First-principles data

HSE06 gives Ca₃PbHfO₆ (R-3c, No. 167) a calculated band gap of 3.58 eV.

r2SCAN predicts that Cd₂SiTe₄ (I-4, No. 82) has a calculated band gap of 1.49 eV.